{"formula": "Zr3Ga", "sg": "#59", "xc": "PBEsol", "K_0 [GPa]": 106}
{"formula": "Au2Ga2SeS3", "sg": "Cm", "xc": "PBEsol", "K_0 [GPa]": 33}
{"formula": "Sr3PCl3", "sg": "Pm-3m", "xc": "PBEsol", "K_0 [GPa]": 37}
{"formula": "Sr5Sb2OTe", "sg": "#123", "xc": "HSE06", "K_0 [GPa]": 40}
{"formula": "Cr5W", "sg": "C2/m", "xc": "PBEsol", "K_0 [GPa]": 285}
{"formula": "CoPd5", "sg": "#65", "xc": "EAM (force field)", "K_0 [GPa]": 203}
{"formula": "GaTaO4", "sg": "Cmmm", "xc": "LDA", "K_0 [GPa]": 229}
{"formula": "Ir2RhTe3S6", "sg": "#12", "xc": "PET-OMAD-S (machine-learned potential)", "K_0 [GPa]": 96}
{"formula": "Mg10GdY", "sg": "#12", "xc": "PBEsol", "K_0 [GPa]": 39}
{"formula": "LaScPt2Ga2", "sg": "#164", "xc": "PBEsol", "K_0 [GPa]": 112}
{"formula": "HfTi3Ge2", "sg": "#107", "xc": "PET-OMAD-S (machine-learned potential)", "K_0 [GPa]": 124}
{"formula": "AgCaAsO4", "sg": "I-4", "xc": "MACE-MPA-0 (machine-learned potential)", "K_0 [GPa]": 40}
{"formula": "Mg2Zn3SSe4", "sg": "#8", "xc": "PBEsol", "K_0 [GPa]": 59}
{"formula": "Y3SiC", "sg": "#221", "xc": "PBEsol", "K_0 [GPa]": 92}
{"formula": "La2NiZnC", "sg": "P4/mmm", "xc": "HSE06", "K_0 [GPa]": 82}
{"formula": "Sc2HfWO", "sg": "#123", "xc": "PBEsol", "K_0 [GPa]": 152}